Within PBEsol on r²SCAN+rVV10 geometries, the 6-cation-layer free-standing (10-10) slab of hexagonal wurtzite AlN (P63mc) (3×2 cell, bare, doped with 1 Ga for Al per 92 Å² cell, dopants in the middle layers) (remark: not checked against measurements) is found to have a solution energy (taking up wurtzite GaN and giving off wurtzite AlN) of 0.056 eV per Ga and a magnitude of the change on doping in the vacuum-level step of 0.00 eV.